Calculated properties

At the optB86b-vdW on r2SCAN geometries level, Bi on Ru's site in Ru2Al3 (space group I4/mmm) (rich limits set by the pure elements or spontaneous vacancies, ignoring other compounds) (remark: not checked against measurements) shows a solution energy (Ru-rich, Bi from bulk Bi) of 4.20 eV and a solution energy (Al-rich, Bi from bulk Bi) of 2.52 eV.

According to PBEsol on rescaled r2SCAN geometries, interstitial C in TiSi2 (titanium disilicide) (space group No. 63) (lowest-energy site, diamond reference for C) (remark: not checked against measurements) has a solution energy (without zero-point energy) of 2.46 eV.

At the RPBE on r2SCAN geometries level, a Pd atom occupying a vanadium lattice site in VN (vanadium(III) nitride) (space group No. 187) (Δμi ≤ 0 and vacancy E_f ≥ 0 as the only bounds on the rich limits, no limits from other compounds) (remark: not checked against measurements) shows a solution energy (V-rich, Pd from bulk Pd) of 5.18 eV and a solution energy (N-rich, Pd from bulk Pd) of 3.24 eV.

At the r²SCAN level, interstitial Sn in Mo2C (space group Pbcn) (remark: not checked against measurements) shows a solution energy (against bulk Sn) of 7.47 eV.

At the DD-PBE0 on r2SCAN geometries level, Mn interstitial in a-HfO2 (q = +4, EF = Eg/2 above the VBM, average of the lowest-energy sites of all cells) (remark: not checked against measurements; a learned potential made the glass; the glass settled further in some cells) shows a solution energy (against a free Mn atom) of -1.19 eV.

According to RPBE on r2SCAN geometries, Na interstitial in a-Pd80Si20 (geometry-optimized from the largest cavities, site average) (remark: not checked against measurements; a learned potential made the glass) has a solution energy (against bulk Na) of 0.55 eV and a solution energy at the easiest hop's saddle (against bulk Na) of 1.41 eV.

At the r2SCAN+rVV10 on r2SCAN geometries level, Sn interstitial in a-LaAlO3 (q = 0, average of the lowest-energy sites of the cells) (remark: not checked against measurements; a learned potential made the glass) shows a solution energy (against bulk Sn) of 2.18 eV and a solution energy (against a free Sn atom) of -1.21 eV.

At the r²SCAN level, interstitial He in HfN (hafnium(III) nitride) (space group No. 225) (He dissolved from He gas into its most stable position, adjacent to 4 N and 4 Hf) (remark: not checked against measurements) shows a solution energy (without zero-point energy) of 4.35 eV and a solution energy (with zero-point energy) of 4.49 eV.

According to optB86b-vdW on r2SCAN geometries, Rh on Os's site in Os (space group P63/mmc) (remark: not checked against measurements) has a solution energy (against bulk Rh) of 0.12 eV.

At the PBEsol on r2SCAN geometries level, interstitial Zn in Ta2N (tantalum heminitride) (space group No. 162) (remark: not checked against measurements; it pushes an atom of N off its site) shows a solution energy (against bulk Zn) of 5.48 eV.

At the RPBE on r2SCAN geometries level, interstitial W in RhSi (rhodium monosilicide) (space group No. 62) (remark: not checked against measurements; it pushes an atom of Rh off its site) shows a solution energy (against bulk W) of 4.35 eV.

According to r²SCAN, a Bi atom occupying a Ta lattice site in Ta2C (ditantalum carbide) (space group No. 164) (Δμi ≤ 0 and vacancy E_f ≥ 0 as the only bounds on the rich limits, no limits from other compounds) (remark: not checked against measurements) has a solution energy (Ta-rich, Bi from bulk Bi) of 5.55 eV and a solution energy (C-rich, Bi from bulk Bi) of 4.46 eV.

According to PBEsol on r2SCAN geometries, a substitutional Pt atom in Re (rhenium) (space group No. 194) (remark: not checked against measurements) has a solution energy (against bulk Pt) of -0.72 eV.

According to r²SCAN, a Ca atom occupying an Al lattice site in Mo3Al (space group No. 223) (Δμi ≤ 0 and vacancy E_f ≥ 0 as the only bounds on the rich limits, no limits from other compounds) (remark: not checked against measurements) has a solution energy (Mo-rich, Ca from bulk Ca) of 3.89 eV and a solution energy (Al-rich, Ca from bulk Ca) of 4.91 eV.

At the optB86b-vdW on r2SCAN geometries level, a Sn atom occupying a C lattice site in V2AlC (vanadium aluminium carbide) (space group No. 194) (remark: not checked against measurements) shows a solution energy (against bulk Sn and diamond) of 8.61 eV.

According to r²SCAN, a vanadium atom occupying a Nb lattice site in NbAl3 (niobium trialuminide) (space group No. 139) (Δμi ≤ 0 and vacancy E_f ≥ 0 as the only bounds on the rich limits, no limits from other compounds) (remark: not checked against measurements) has a solution energy (Nb-rich, V from bulk V) of 0.71 eV and a solution energy (Al-rich, V from bulk V) of -1.22 eV.